Simulation summary

With DLPNO-CCSD(T)/CBS//B3LYP-D4 plus ωB97M-V/SMD solvation, we obtain for the reaction in water of the OH⁻ anion with the silicon nitride model compound Si(NHSiH3)2(NH2)-NH2 to break the Si–N bond (3 additional explicit H₂O, etchant at 1 mol L⁻¹, associative reaction path) (remark: this method missed its lab check) a free energy of the pre-reaction complex with respect to the isolated reactants at 25 °C of 34.0 kJ mol⁻¹, an activation free energy from the separated reactants to the first transition state (Si–O bond formation) at 25 °C of 65.9 kJ mol⁻¹, a G(first intermediate, adduct) − G(separated reactants) at 25 °C of 41.3 kJ mol⁻¹, a Gibbs energy ΔG of the 2nd intermediate (addition complex) relative to the infinitely separated reactants at 25 °C of 17.8 kJ mol⁻¹ and a product-complex free energy at 25 °C, referenced to the free reactants of -39.2 kJ mol⁻¹.

With ωB97M-V/C-PCM//B3LYP-D4, we obtain for the reaction in water of the HF2⁻ anion with the silicon nitride model compound SiH(OH)2-NHSiH3 to break the Si–N bond (3 additional explicit H₂O, etchant at 1 mol L⁻¹, associative reaction path) (remark: this method missed its lab check) a free energy of the pre-reaction complex with respect to the isolated reactants at 25 °C of 16.6 kJ mol⁻¹, an activation free energy from the separated reactants to the first transition state (Si–F bond formation) at 25 °C of 52.1 kJ mol⁻¹, a G(first intermediate, adduct) − G(separated reactants) at 25 °C of 28.3 kJ mol⁻¹, a relative Gibbs energy of TS2 (2 H transfers, 25 °C, separated reactants = 0) of 60.3 kJ mol⁻¹, a Gibbs energy ΔG of the 2nd intermediate (addition complex) relative to the infinitely separated reactants at 25 °C of 3.0 kJ mol⁻¹ and a product-complex free energy at 25 °C, referenced to the free reactants of -22.9 kJ mol⁻¹.

Calculations on Si–N bond cleavage in Si(NHSiH3)3-NH2 (a silicon nitride cluster model) by HF2⁻ with NH4⁺ in aqueous solution (3 extra explicit H2O, [preassociated etchant] = 1 M, associative mechanism) with r2SCAN-D4/SMD//B3LYP-D4 (remark: this method missed its lab check) yield a free energy of the pre-reaction complex with respect to the isolated reactants at 25 °C of -7.7 kJ mol⁻¹, an activation free energy from the separated reactants to the first transition state (Si–F bond formation) at 25 °C of 25.0 kJ mol⁻¹, a free energy ΔG of the reaction intermediate referenced to infinitely separated reactants (adduct, 25 °C) of -34.8 kJ mol⁻¹, a ΔG of TS2 vs. separated reactants (Si–N cleavage, 25 °C) of -14.3 kJ mol⁻¹ and a product-complex free energy at 25 °C, referenced to the free reactants of -42.3 kJ mol⁻¹.

With r2SCAN-D4/SMD//B3LYP-D4, we obtain for the aqueous cleavage of the Si-O bond of Si(CH=CH2)(OH)2-OSiH3 (a cluster model of a low-k film or a silane's monolayer) by F⁻ (3 further explicit waters, etchant at 1 mol/L, associative path) (remark: this method missed its lab check) a free energy of the pre-reaction complex with respect to the isolated reactants at 25 °C of 7.1 kJ mol⁻¹, an activation free energy from the separated reactants to the first transition state (Si–F bond formation) at 25 °C of 34.5 kJ mol⁻¹, a free energy ΔG of the reaction intermediate referenced to infinitely separated reactants (adduct, 25 °C) of 31.2 kJ mol⁻¹, a ΔG of TS2 vs. separated reactants (Si–O cleavage, 25 °C) of 50.4 kJ mol⁻¹ and a product-complex free energy at 25 °C, referenced to the free reactants of 14.1 kJ mol⁻¹.

With PBE0-D3(BJ)/SMD//B3LYP-D4, we obtain for the aqueous cleavage of the Sn-O bond of Sn(CH3)(OH)2-OSn(OH)2CH3 (a cluster model of a tin-oxo resist) by Cl⁻ (3 additional explicit waters, etchant concentration 1 mol/L, via initial coordination of the entering group to the metal) (remark: this method missed its lab check; includes the metal's uptake of water; the metal may hold too few waters; forms with a further bridge, which can be much lower, were left out) a free energy of the pre-reaction complex with respect to the isolated reactants at 25 °C of -0.6 kJ mol⁻¹, an intermediate free energy referenced to the free reactants (bond not yet broken, entering group other than water bonded to the metal, 25 °C) of -19.9 kJ mol⁻¹, a ΔG of TS2 vs. separated reactants (Sn–O cleavage, 25 °C) of 6.5 kJ mol⁻¹ and a product-complex free energy at 25 °C, referenced to the free reactants of -9.9 kJ mol⁻¹.

Calculations on Si-H bond oxidation by aqueous HO2⁻ (SiGe cluster model Si(GeH3)(SiH3)2-H) (stepwise oxidation mechanism, 3 additional explicit waters, etchant concentration 1 mol/L) with r2SCAN-D4/SMD//B3LYP-D4 (remark: this method missed its lab check) yield a free energy of the pre-reaction complex with respect to the isolated reactants at 25 °C of 29.3 kJ mol⁻¹, an activation free energy from the separated reactants to the first transition state (Si–O bond formation) at 25 °C of 34.5 kJ mol⁻¹, a free energy ΔG of the reaction intermediate referenced to infinitely separated reactants (adduct, 25 °C) of 16.6 kJ mol⁻¹, a Gibbs free energy change from the free reactants to the second transition state (H–O bond forms as the Si–H and O–O bonds break) at 25 °C of 44.2 kJ mol⁻¹ and a product-complex free energy at 25 °C, referenced to the free reactants of -407.7 kJ mol⁻¹.

With DLPNO-CCSD(T)/CBS//B3LYP-D4 plus ωB97M-V/SMD solvation, we obtain for acid hydrolysis of the Si–N bond in the SiCN cluster model Si(OH)3-NHCH3 by aqueous H3O⁺ (3 additional explicit H₂O, etchant at 1 mol L⁻¹, associative reaction path) (remark: this method missed its lab check) a free energy of the pre-reaction complex with respect to the isolated reactants at 25 °C of -19.7 kJ mol⁻¹, an activation free energy from the separated reactants to the first transition state (Si–O bond formation) at 25 °C of -11.1 kJ mol⁻¹, a free energy ΔG of the reaction intermediate referenced to infinitely separated reactants (adduct, 25 °C) of -21.9 kJ mol⁻¹, a ΔG‡ of the second TS (Si–N scission with H transfer, 25 °C) measured from the separated reactants of 17.7 kJ mol⁻¹ and a product-complex free energy at 25 °C, referenced to the free reactants of -88.3 kJ mol⁻¹.

With r2SCAN-D4/SMD//B3LYP-D4, we obtain for the aqueous-phase F⁻ attack that cleaves the Si–N bond of the SiN_x model cluster Si(NH2)2F-NHSiH3 (4 additional explicit H₂O, etchant at 1 mol L⁻¹, associative reaction path) (remark: this method missed its lab check) a free energy of the pre-reaction complex with respect to the isolated reactants at 25 °C of 14.5 kJ mol⁻¹, a ΔG at 25 °C from the separated reactants to the first transition state (Si–O bond formation with hydrogen transfer) of 60.0 kJ mol⁻¹, a G(first intermediate, adduct) − G(separated reactants) at 25 °C of 37.0 kJ mol⁻¹, a relative Gibbs energy of TS2 (2 H transfers, 25 °C, separated reactants = 0) of 41.1 kJ mol⁻¹, a Gibbs energy ΔG of the 2nd intermediate (addition complex) relative to the infinitely separated reactants at 25 °C of -30.5 kJ mol⁻¹ and a G_rel of the 3rd TS (Si-F bond-forming step, T = 25 °C, zero at separated reactants) of 37.4 kJ mol⁻¹.

Calculations on the Si-Si oxidation step for Si in HF/H2O2/H2O solution (cluster model: Si(SiH3)2(OH)-SiH3) (3 extra explicit H2O, preassociated etchant at 1 mol/L, concerted oxidation) with PBE0-D3(BJ)/SMD//B3LYP-D4 (remark: this method missed its lab check) yield a free energy of the pre-reaction complex with respect to the isolated reactants at 25 °C of 15.7 kJ mol⁻¹, a Gibbs energy of the transition state relative to the separated reactants (2 Si-O bonds form, Si-Si breaks, O-O breaks and 3 H transfers, 25 °C) of 91.1 kJ/mol and a product-complex free energy at 25 °C, referenced to the free reactants of -483.0 kJ mol⁻¹.

Calculations on the aqueous cleavage of the Si-O bond of Si(OH)2-O in the ring Si(OH)2O(Si(OH)2O)2 (a cluster model of strained SiO2) by F⁻ (3 additional explicit H₂O, etchant at 1 mol L⁻¹, associative reaction path) with LC-ωPBE-D3(BJ)/SMD//B3LYP-D4 (remark: this method missed its lab check) yield a free energy of the pre-reaction complex with respect to the isolated reactants at 25 °C of -8.3 kJ mol⁻¹, an activation free energy from the separated reactants to the first transition state (Si–F bond formation) at 25 °C of 37.5 kJ mol⁻¹, a free energy ΔG of the reaction intermediate referenced to infinitely separated reactants (adduct, 25 °C) of 10.9 kJ mol⁻¹, a ΔG of TS2 vs. separated reactants (Si–O cleavage, 25 °C) of 51.6 kJ mol⁻¹ and a product-complex free energy at 25 °C, referenced to the free reactants of 20.9 kJ mol⁻¹.

Calculations on the aqueous cleavage of the Si-Ge bond of Si(OSiH3)3-GeH3 (a cluster model of SiGe under its native oxide) by HF2⁻ (3 further explicit waters, etchant at 1 mol/L, associative path) with ωB97M-V/C-PCM//B3LYP-D4 (remark: this method missed its lab check) yield a free energy of the pre-reaction complex with respect to the isolated reactants at 25 °C of 43.2 kJ mol⁻¹, an activation free energy from the separated reactants to the first transition state (Si–F bond formation) at 25 °C of 45.3 kJ mol⁻¹, a G(first intermediate, adduct) − G(separated reactants) at 25 °C of 31.6 kJ mol⁻¹, a ΔG of TS2 vs. separated reactants (Si–Ge cleavage, 25 °C) of 63.5 kJ mol⁻¹, a ΔG(IM2) relative to isolated reactants (bond cleaved, new group on central atom, T = 25 °C) of 25.2 kJ mol⁻¹ and a ΔG(separated reactants → TS3) at 25 °C with 2 H transfers in TS3 of 34.8 kJ mol⁻¹.

With ωB97M-V/SMD//B3LYP-D4, we obtain for the Si(SiH3)(OH)2-SiH3 + CH3CO3H reaction (aqueous Si-Si oxidation, cluster model of Si) (stepwise oxidation mechanism, 3 additional explicit waters, etchant concentration 1 mol/L) (remark: this method missed its lab check) a free energy of the pre-reaction complex with respect to the isolated reactants at 25 °C of 12.1 kJ mol⁻¹, a Gibbs free energy of the first transition state (Si-O bond formation and 3 H transfers) relative to the separated reactants at 25 °C of 71.7 kJ mol⁻¹, a free energy ΔG of the reaction intermediate referenced to infinitely separated reactants (adduct, 25 °C) of 45.1 kJ mol⁻¹, a Gibbs energy of the second transition state relative to the separated reactants (2 Si-O bonds form, Si-Si breaks and O-O breaks, 25 °C) of 76.2 kJ/mol and a product-complex free energy at 25 °C, referenced to the free reactants of -536.7 kJ mol⁻¹.

With ωB97M-V/SMD//B3LYP-D4, we obtain for hydrolytic cleavage of the silicon–germanium bond of the SiGe model compound SiH2(GeH3)-GeH3 by H2O in an aqueous medium (3 additional explicit water molecules, pure water, associative mechanism) (remark: this method missed its lab check) a free energy of the pre-reaction complex with respect to the isolated reactants at 25 °C of 19.2 kJ mol⁻¹, a G(first intermediate, adduct) − G(separated reactants) at 25 °C of 114.3 kJ mol⁻¹, a ΔG of TS2 vs. separated reactants (Si–Ge cleavage, 25 °C) of 115.2 kJ mol⁻¹, a ΔG(IM2) relative to isolated reactants (bond cleaved, new group on central atom, T = 25 °C) of 98.8 kJ mol⁻¹, a ΔG(separated reactants → TS3) at 25 °C with 2 H transfers in TS3 of 100.8 kJ mol⁻¹ and a product-complex free energy at 25 °C, referenced to the free reactants of -35.6 kJ mol⁻¹.

Calculations on the aqueous cleavage of the Si-O bond of Si(OSiH3)2(OCH3)-OSiH3 (a cluster model of SiO2) by F⁻ (3 further explicit waters, etchant at 1 mol/L, associative path) with PBE0-D3(BJ)/SMD//B3LYP-D4 (remark: this method missed its lab check) yield a free energy of the pre-reaction complex with respect to the isolated reactants at 25 °C of 39.7 kJ mol⁻¹, a free energy ΔG of the reaction intermediate referenced to infinitely separated reactants (adduct, 25 °C) of 32.6 kJ mol⁻¹, a ΔG of TS2 vs. separated reactants (Si–O cleavage, 25 °C) of 88.2 kJ mol⁻¹ and a product-complex free energy at 25 °C, referenced to the free reactants of 36.3 kJ mol⁻¹.

With ωB97M-V/SMD//B3LYP-D4, we obtain for the Ge–H bond-breaking reaction between the OH⁻ anion and the Ge model cluster GeH(GeH3)(OH)-H with water as solvent (3 additional explicit H₂O, etchant at 1 mol L⁻¹, associative reaction path) (remark: this method missed its lab check) a free energy of the pre-reaction complex with respect to the isolated reactants at 25 °C of 17.0 kJ mol⁻¹, a ΔG at 25 °C from the separated reactants to the first transition state (Ge–O bond formation with hydrogen transfer) of 39.9 kJ mol⁻¹, a G(first intermediate, adduct) − G(separated reactants) at 25 °C of 31.1 kJ mol⁻¹, a ΔG of TS2 vs. separated reactants (Ge–H cleavage, 25 °C) of 105.7 kJ mol⁻¹, a ΔG(IM2) relative to isolated reactants (bond cleaved, new group on central atom, T = 25 °C) of 88.7 kJ mol⁻¹ and a Gibbs free energy of TS3 (H transfer) relative to the separated reactants at 25 °C of 94.9 kJ mol⁻¹.

With ωB97M-V/C-PCM//B3LYP-D4, we obtain for Si-Ge bond breaking by OH⁻(aq) in SiGe modeled as a Si(GeH3)3-GeH3 cluster (3 additional explicit H₂O, etchant at 1 mol L⁻¹, associative reaction path) (remark: this method missed its lab check) a free energy of the pre-reaction complex with respect to the isolated reactants at 25 °C of 43.5 kJ mol⁻¹, an activation free energy from the separated reactants to the first transition state (Si–O bond formation) at 25 °C of 44.9 kJ mol⁻¹, a G(first intermediate, adduct) − G(separated reactants) at 25 °C of 21.4 kJ mol⁻¹, a ΔG(IM2) relative to isolated reactants (bond cleaved, new group on central atom, T = 25 °C) of 25.8 kJ mol⁻¹, a Gibbs free energy of TS3 (H transfer) relative to the separated reactants at 25 °C of 31.2 kJ mol⁻¹ and a product-complex free energy at 25 °C, referenced to the free reactants of -44.1 kJ mol⁻¹.